{"compound": "InBaLiCl6", "space_group": "P312", "system": "neutral oxygen interstitial (O_{i}), 27-atom supercell, elemental reference states", "method": "MACE-MPA-0 (machine-learned potential)", "formation energy [eV]": 0.48}
{"compound": "PdTi10Sb5", "space_group": "C2", "system": "neutral titanium antisite on the antimony site (TiSb) (next to 2 Pd and 8 Ti), 32-atom supercell, elemental reference states", "method": "r2SCAN+SOC", "remark": "doubtful: it includes the strain energy of another functional's geometry", "formation energy [eV]": 1.57}
{"compound": "GaCu4Ca2Si3", "space_group": "P-4m2", "system": "neutral calcium antisite on the copper site (CaCu) (site 1 of 3), 30-atom supercell, elemental reference states", "method": "PET-OMat-S (machine-learned potential)", "formation energy [eV]": 1.86}
{"compound": "Ti3CoS6", "space_group": "R-3", "system": "neutral Ti vacancy (site 1 of 2), 30-atom cell, from the pure elements", "method": "DFT-LDA", "remark": "doubtful: it includes the strain energy of another functional's geometry", "formation energy [eV]": 5.29}
{"compound": "Sn4SiGe5", "space_group": "Cm", "system": "neutral vacancy on the germanium sublattice (VGe) (site 4 of 5), 30-atom supercell, elemental reference states", "method": "SevenNet-0 (machine-learned potential)", "formation energy [eV]": 0.52}
{"compound": "Hf3S5Te", "space_group": "P31m", "system": "neutral sulfur antisite on the tellurium site (STe), 54-atom supercell, elemental reference states", "method": "GGA-PBEsol", "remark": "doubtful: it includes the strain energy of another functional's geometry", "formation energy [eV]": -1.18}
{"compound": "V3MnO8", "space_group": "C2", "system": "neutral O vacancy (site 1 of 4), 24-atom cell, from the pure elements", "method": "r2SCAN meta-GGA", "remark": "not the ground state", "formation energy [eV]": 5.18}
{"compound": "AuPd3La2P4", "space_group": "P-4m2", "system": "neutral phosphorus antisite on the palladium site (PPd) (4-fold site), 40-atom supercell, elemental reference states", "method": "SevenNet-0 (machine-learned potential)", "formation energy [eV]": 1.08}